First-principles data

zinc-blende SiC, Ag-for-Si substitution (Ag_{Si}), 3C polytype, charge 0, spin 3/2, about Td symmetry, nucleus: Si with 4 C at 1.89 Å, 4.36 Å from the atom with the most spin, mean of 6 alike by PBEsol on HSE06 geometries (remark: the isotropic part lacks core polarization) → Si-29 contact hyperfine constant 0.42 MHz, anisotropic ²⁹Si hyperfine constant b (A∥ = a + 2b) -0.10 MHz
zinc-blende SiGe, H–Ga complex (H_{i}–Ga_{Si}), an ordered alloy, charge -1, spin 1/2, about Cs symmetry, nucleus: Si with 1 H at 1.58 Å and 3 Ge at 2.37 Å, with the most spin by PBEsol on HSE06 geometries (remark: this charge is never the stable one; probably depends on the cell's size; the isotropic part lacks core polarization) → Si-29 contact hyperfine constant -40.7 MHz, anisotropic ²⁹Si hyperfine constant b (A∥ = a + 2b) -12.2 MHz
ZrSiO4 (I4_1/amd, no. 141), Al-for-Si substitution (Al_{Si}), charge 0, spin 1/2, about Cs symmetry, nucleus: Si with 4 O at 1.62 to 1.64 Å, 3.98 Å from the atom with the most spin by HSE06 (remark: a lower, rearranged state exists; the isotropic part lacks core polarization) → Si-29 contact hyperfine constant 1.15 MHz, anisotropic ²⁹Si hyperfine constant b (A∥ = a + 2b) -0.21 MHz
HfSiO4 (I4_1/amd, no. 141), N–B complex (N_{O}–B_{Si}), charge -1, spin 1/2, about Cs symmetry, nucleus: Si with 4 O at 1.62 to 1.63 Å, 4.12 Å from the atom with the most spin by HSE06 (remark: the isotropic part lacks core polarization) → Si-29 contact hyperfine constant 1.01 MHz, anisotropic ²⁹Si hyperfine constant b (A∥ = a + 2b) -0.20 MHz
β-Si3N4, Cd-for-Si substitution (Cd_{Si}), charge 0, spin 1, about Cs symmetry, nucleus: Si with 4 N at 1.71 to 1.73 Å, 1.73 Å from the atom with the most spin, mean of 3 alike by DD-PBE0 on HSE06 geometries (remark: the isotropic part lacks core polarization) → Si-29 contact hyperfine constant 13.7 MHz, anisotropic ²⁹Si hyperfine constant b (A∥ = a + 2b) 0.19 MHz
Si, Ni–Ga complex (Ni_{i}–Ga_{Si}), charge 0, spin 1/2, about Cs symmetry, nucleus: Si with 4 Si at 2.34 to 2.36 Å, 4.47 Å from the atom with the most spin, mean of 2 alike by PBEsol on HSE06 geometries (remark: the isotropic part lacks core polarization) → Si-29 contact hyperfine constant -3.09 MHz, anisotropic ²⁹Si hyperfine constant b (A∥ = a + 2b) -2.46 MHz
alpha-quartz SiO2 (P3221), Ga on Si's site next to interstitial Li, charge -1, spin 1/2, about C1 symmetry, nucleus: Si with 4 O at 1.58 to 1.64 Å, 3.39 Å from the atom with the most spin by r2SCAN on HSE06 geometries (remark: this charge is never the stable one; the isotropic part lacks core polarization) → Si-29 contact hyperfine constant -15.3 MHz, anisotropic ²⁹Si hyperfine constant b (A∥ = a + 2b) -0.52 MHz
HfZrO4 (Pc, no. 7), Si–N complex (Si_{Hf}–N_{O}), polar orthorhombic phase, Hf and Zr in alternate (001) planes, charge +2, spin 1/2, on the O site with 2 Hf and 2 Zr at a mean 2.19 Å, about C1 symmetry, nucleus: Si with 3 O at 1.64 to 1.66 Å and 1 N at 1.81 Å, part of the defect, 1.81 Å from the atom with the most spin by r2SCAN on HSE06 geometries (remark: the isotropic part lacks core polarization) → Si-29 contact hyperfine constant 28.0 MHz, anisotropic ²⁹Si hyperfine constant b (A∥ = a + 2b) 0.72 MHz
sinoite (Si2N2O), Co-for-Si substitution (Co_{Si}), charge -1, spin 2, about C1 symmetry, nucleus: Si with 1 O at 1.63 Å and 3 N at 1.68 to 1.73 Å, 3.01 Å from the atom with the most spin by r2SCAN on HSE06 geometries (remark: the isotropic part lacks core polarization) → Si-29 contact hyperfine constant 2.83 MHz, anisotropic ²⁹Si hyperfine constant b (A∥ = a + 2b) -0.32 MHz
HfO2 (Pca21), Si on Hf's site next to Si on Hf's site, charge +1, spin 1/2, about C1 symmetry, nucleus: Si with 5 O at 1.69 to 1.81 Å, part of the defect, 1.81 Å from the atom with the most spin by HSE06 (remark: a lower, rearranged state exists; the electron may be partly the host's own; the isotropic part lacks core polarization) → Si-29 contact hyperfine constant 32.2 MHz, anisotropic ²⁹Si hyperfine constant b (A∥ = a + 2b) -0.47 MHz